Computed values

r2SCAN with HSE06 band edges run on magnesium tetraboride (Pnma), B-site Si (SiB), site 4c at 0.05 0.25 0.65, in the growth that favours it most (remark: further charges may be stable) finished: formation energy with Fermi level at valence band top (charge +1) = 1.92 eV
r2SCAN with HSE06 band edges run on sodium hydrogen phosphoramidate (P63), Na interstitial (Na_{i}), in equilibrium with the phases into which the crystal would decompose (remark: further charges may be stable) finished: formation energy with Fermi level at valence band top (charge +1) = -1.76 eV
r2SCAN with HSE06 band edges run on boron subarsenide (B6As), As-site Si (SiAs), in the growth that favours it most finished: formation energy with Fermi level at valence band top (charge 0) = 0.92 eV, formation energy with Fermi level at valence band top (charge -1) = 1.29 eV
r2SCAN with HSE06 band edges run on Ca4SiN4 (P21/c), Ca-site Cr (CrCa), site 4e at 0.05 0.08 0.38, in the growth that favours it most (remark: further charges may be stable) finished: formation energy with Fermi level at valence band top (charge +4) = -1.45 eV, formation energy with Fermi level at valence band top (charge +3) = -1.09 eV, formation energy with Fermi level at valence band top (charge +2) = -0.58 eV, formation energy with Fermi level at valence band top (charge +1) = 0.51 eV, formation energy with Fermi level at valence band top (charge 0) = 2.01 eV
r2SCAN with HSE06 band edges run on Al3InP4 (P-43m), P-on-Al antisite (PAl), in the growth that favours it most finished: formation energy with Fermi level at valence band top (charge +2) = -0.59 eV, formation energy with Fermi level at valence band top (charge +1) = 0.57 eV, formation energy with Fermi level at valence band top (charge 0) = 2.08 eV, formation energy with Fermi level at valence band top (charge -1) = 4.13 eV, formation energy with Fermi level at valence band top (charge -2) = 6.64 eV
r2SCAN with HSE06 band edges run on chalcopyrite beryllium silicon nitride, Si-on-Be antisite (SiBe), in the growth that favours it most (remark: further charges may be stable) finished: formation energy with Fermi level at valence band top (charge +2) = -5.21 eV, formation energy with Fermi level at valence band top (charge 0) = 3.89 eV
r2SCAN with HSE06 band edges run on rock-salt yttrium mononitride, Y-site Ni (NiY), in the growth that favours it most finished: formation energy with Fermi level at valence band top (charge -1) = 4.18 eV, formation energy with Fermi level at valence band top (charge -2) = 6.13 eV
r2SCAN with HSE06 band edges run on ZnHgS2 (P-4m2), S interstitial (S_{i}), in the growth that favours it most finished: formation energy with Fermi level at valence band top (charge +4) = 1.21 eV, formation energy with Fermi level at valence band top (charge +3) = 1.36 eV, formation energy with Fermi level at valence band top (charge +2) = 0.98 eV, formation energy with Fermi level at valence band top (charge +1) = 0.91 eV, formation energy with Fermi level at valence band top (charge 0) = 1.61 eV
r2SCAN with HSE06 band edges run on Bi2CaO4 (C2/c), O-site vacancy (VO), site 8f at 0.1 0.06 0.28, in the growth that favours it most (remark: further charges may be stable) finished: formation energy with Fermi level at valence band top (charge +2) = -3.05 eV, formation energy with Fermi level at valence band top (charge +1) = -0.69 eV, formation energy with Fermi level at valence band top (charge 0) = 1.76 eV
r2SCAN with HSE06 band edges run on stannite copper cadmium germanium selenide (I-42m), Cu-site Mg (MgCu), in the growth that favours it most (remark: further charges may be stable) finished: formation energy with Fermi level at valence band top (charge +1) = -0.05 eV, formation energy with Fermi level at valence band top (charge 0) = 0.79 eV
r2SCAN with HSE06 band edges run on calcite-type indium orthoborate, O-site C (CO), in the growth that favours it most (remark: further charges may be stable) finished: formation energy with Fermi level at valence band top (charge -2) = 12.53 eV
r2SCAN with HSE06 band edges run on TaLaBa2O6 (C2/m), La-site Zr (ZrLa), in the growth that favours it most (remark: further charges may be stable) finished: formation energy with Fermi level at valence band top (charge +1) = -3.92 eV, formation energy with Fermi level at valence band top (charge 0) = 1.03 eV
r2SCAN with HSE06 band edges run on Cu2HgSiS4 (Pmn21), interstitial H, in the growth that favours it most finished: formation energy with Fermi level at valence band top (charge +1) = 0.74 eV, formation energy with Fermi level at valence band top (charge 0) = 2.21 eV, formation energy with Fermi level at valence band top (charge -1) = 3.15 eV
r2SCAN with HSE06 band edges run on RuMg2LiH7 (P63/mmc), Mg-on-Ru antisite (MgRu), in equilibrium with the phases into which the crystal would decompose finished: formation energy with Fermi level at valence band top (charge +2) = -2.58 eV, formation energy with Fermi level at valence band top (charge +1) = 0.65 eV, formation energy with Fermi level at valence band top (charge 0) = 2.92 eV
r2SCAN with HSE06 band edges run on Bi2Ba5O10 (Cc), Bi-site Sn (SnBi), site 4a at 0.02 0.35 0.7, in equilibrium with the phases into which the crystal would decompose (remark: further charges may be stable) finished: formation energy with Fermi level at valence band top (charge -1) = 2.19 eV
r2SCAN with HSE06 band edges run on WMg3O6 (R-3), O interstitial (O_{i}), in the growth that favours it most finished: formation energy with Fermi level at valence band top (charge +2) = 0.36 eV, formation energy with Fermi level at valence band top (charge +1) = 1.22 eV, formation energy with Fermi level at valence band top (charge 0) = 2.63 eV, formation energy with Fermi level at valence band top (charge -2) = 8.09 eV
r2SCAN+rVV10 with HSE06 band edges run on shcherbinaite (vanadia), O-site C (C_{O}), site 2a at 0.25 0.25 0.01, in the growth that favours it most (remark: further charges may be stable) finished: formation energy with Fermi level at valence band top (charge +4) = -4.50 eV, formation energy with Fermi level at valence band top (charge +3) = -2.85 eV
r2SCAN with HSE06 band edges run on luzonite-type Ga3InP4, P-site vacancy (VP), in the growth that favours it most finished: formation energy with Fermi level at valence band top (charge -3) = 7.07 eV
r2SCAN with HSE06 band edges run on silver cobaltite (P63/mmc), O-site S (SO), site 4f at 1/3 2/3 0.16, in the growth that favours it most finished: formation energy with Fermi level at valence band top (charge 0) = 3.55 eV
r2SCAN with HSE06 band edges run on Zr2HfCa3N6 (C2/m), Hf-site Mn (MnHf), in the growth that favours it most (remark: further charges may be stable) finished: formation energy with Fermi level at valence band top (charge +3) = 1.82 eV
r2SCAN with HSE06 band edges run on pabstite (SnBaSi3O9), Si-site P (PSi), in the growth that favours it most finished: formation energy with Fermi level at valence band top (charge +1) = -2.79 eV, formation energy with Fermi level at valence band top (charge -1) = 7.28 eV
r2SCAN with HSE06 band edges run on Zn4CdSe5 (R3m), Cd-on-Zn antisite (CdZn), site 3a at 0 0 0.4, in the growth that favours it most finished: formation energy with Fermi level at valence band top (charge 0) = 0.05 eV
r2SCAN with HSE06 band edges run on Cu3POSe3 (Cm), Mg on Cu's site, site 4b at 0.17 0.28 0.59, in the growth that favours it most finished: formation energy with Fermi level at valence band top (charge +1) = 3.26 eV, formation energy with Fermi level at valence band top (charge -1) = 4.93 eV
r2SCAN with HSE06 band edges run on Al4SiO8 (C2/m), Si interstitial (Si_{i}), in the growth that favours it most finished: formation energy with Fermi level at valence band top (charge +4) = -8.70 eV, formation energy with Fermi level at valence band top (charge +2) = -2.79 eV, formation energy with Fermi level at valence band top (charge +1) = 1.97 eV, formation energy with Fermi level at valence band top (charge 0) = 5.68 eV, formation energy with Fermi level at valence band top (charge -1) = 11.53 eV, formation energy with Fermi level at valence band top (charge -2) = 18.01 eV